DFT results

When an indium atom occupying a copper lattice site in chalcopyrite CuBS<sub>2</sub> (1 in every 10 substituted) is calculated with r2SCAN, the substitution energy E<sub>sub</sub> is 3.5 eV.
We ran r2SCAN on the Sc<sub>5</sub>BiSe<sub>4</sub>(1 0 0) surface in Immm (slab thickness = 7.8 Å) and found that its average nearest-neighbor distance is 2.670 Å, its vertical distance between the film's topmost and bottommost nuclei is 6.953 Å and its smallest interatomic separation is 2.564 Å.
We ran HSE06 on a ruthenium atom occupying a rhodium lattice site (11-fold site) in SrRh<sub>6</sub>Sb<sub>3</sub>As in P-6m2 (1 in every 18 substituted) and found that its substitution energy E<sub>sub</sub> is 0.6 eV.
We ran r2SCAN on the (010) surface of Rb2CuTaSe4 in Fddd (10.4 Å film) and found that its E<sub>surf</sub> is 0.3 J/m².
We ran r2SCAN on the U<sub>2</sub>Ir<sub>2</sub>Sn(1 0 0) surface in P4/mbm (slab thickness = 11.4 Å) and found that its magnetic moment per atom is 0.8 Bohr magnetons per atom.
We ran r²SCAN+SOC on a neutral platinum vacancy defect (11-fold site) in Pt<sub>5</sub>AlSn in P4/mmm (cell size N<sub>atoms</sub> = 28) and found that its electronic density of states near the Fermi level (within about 0.4 eV) is 0.464 states/eV per atom.
We ran r2SCAN on the Mg<sub>2</sub>MnPd<sub>3</sub>(10-10) surface in P-3m1 (slab thickness = 3.8 Å) (remark: not the ground state) and found that its E<sub>surf</sub> is 1.5 J/m².
When a neutral arsenic vacancy defect (site 3 of 5) in In<sub>2</sub>Ga<sub>4</sub>PAs<sub>5</sub> in Cm (cell size N<sub>atoms</sub> = 36) is calculated with r²SCAN0, the theoretical electronic gap between occupied and empty levels is 0.000 eV.
We ran r2SCAN on HfZr<sub>2</sub>PtAuNiAl<sub>3</sub> in Imm2 and found that its electronic density of states near the Fermi level (within about 0.4 eV) is 0.500 states/eV per atom and its ΔE<sub>mix</sub> vs. Amm2 HfZr<sub>2</sub>Pt<sub>2</sub>NiAl<sub>3</sub> and Amm2 HfZr<sub>2</sub>Au<sub>2</sub>NiAl<sub>3</sub> is 4.116 meV atom⁻¹.
When the Nb<sub>2</sub>Ti<sub>3</sub>C<sub>5</sub>(1 0 0) surface in C2/m (slab thickness = 4.4 Å) is calculated with r2SCAN, the electronic density of states near the Fermi level (within about 0.2 eV) is 0.577 states/eV per atom.
When a neutral Au vacancy in MgPtPdAu in Pmmm (32-atom cell, from the pure elements) is calculated with rev-vdW-DF2 (remark: doubtful: it includes the strain energy of another functional's geometry), the formation enthalpy is 1.7 eV.
We ran r2SCAN on a lead atom occupying a barium lattice site in BaCaCuO<sub>3</sub> in P-1 (1 in every 6 substituted) and found that its electronic density of states near the Fermi level (within about 0.4 eV) is 0.127 states/eV per atom.
When a cobalt atom occupying a platinum lattice site in La<sub>2</sub>ScPt<sub>2</sub> in P4/mbm (1 in every 12 substituted) is calculated with PBEsol, the electronic density of states near the Fermi level (within about 0.4 eV) is 1.004 states/eV per atom.
When AlB2-type TaB<sub>2</sub> is calculated with PBEsol, the single-crystal elastic constant C33 is 479.0 GPa, the single-crystal elastic constant C44 is 233.9 GPa, the polycrystalline Poisson's ratio ν (Hill average) is 0.223, the longitudinal sound velocity v<sub>l</sub> (polycrystalline) is 7.009 km s⁻¹, the polycrystalline transverse sound velocity is 4.183 km s⁻¹ and the Debye temperature derived from elastic moduli is 661.3 K. Measurements on it find a Debye temperature of 545 K.
We ran HSE12s on the RhPdZnAl(1 1 0) surface in P4mm (slab thickness = 8.5 Å) and found that its theoretical E<sub>gap</sub> is 0.0 eV.
When the Hf<sub>3</sub>Pd<sub>2</sub>NiGaAl<sub>2</sub>(0 1 0) surface in Amm2 (slab thickness = 12.2 Å) is calculated with HSE06, the electronic density of states near the Fermi level (within about 0.2 eV) is 0.437 states/eV per atom.
We ran MACE-MPA-0 (machine-learned potential) on neutral interstitial helium in ScHf<sub>3</sub>Ir<sub>12</sub> in P4/mmm (32-atom supercell, referenced to the pure elements) and found that its formation enthalpy is 0.6 eV.
We ran r2SCAN on NiIn<sub>2</sub> in Fm-3m and found that its compression modulus is 92 GPa.
We ran SCAN+rVV10 on Mg<sub>8</sub>PSe<sub>7</sub> in Immm (small pair separation) and found that its theoretical widest DOS gap near the Fermi level E<sub>F</sub> is 1.862 eV and its theoretical electronic gap between occupied and empty levels is 1.862 eV.
We ran HSE06 on a neutral Ir interstitial in Ba4Sr5Ir in I4/mmm (30-atom cell) and found that its electronic density of states near the Fermi level (within about 0.4 eV) is 0.846 states/eV per atom.
We ran SevenNet-0+D3(BJ) (machine-learned potential) on a tin atom occupying a bismuth lattice site in Cs<sub>2</sub>LiBi in Cmcm (1 in every 8 substituted) and found that its substitution energy E<sub>sub</sub> is 0.8 eV.
We ran PBEsol on the Ni<sub>3</sub>Sn<sub>2</sub>(10-11) surface in R-3m (slab thickness = 17.6 Å) and found that its E<sub>surf</sub> is 1.3 J/m².
We ran HSE06 on ZnGa<sub>2</sub>S<sub>2</sub>TeSe in P1 and found that its theoretical E<sub>gap</sub> is 2.5 eV.
We ran PBEsol on CoNiCu<sub>2</sub> in R-3m and found that its single-crystal elastic constant C12 is 148.7 GPa, its single-crystal elastic constant C13 is 111.7 GPa, its single-crystal elastic constant C33 is 351.6 GPa, its single-crystal elastic constant C44 is 68.39 GPa, its highest spin moment of any atom is 1.595 Bohr magnetons and its polycrystalline Poisson's ratio ν (Hill average) is 0.316.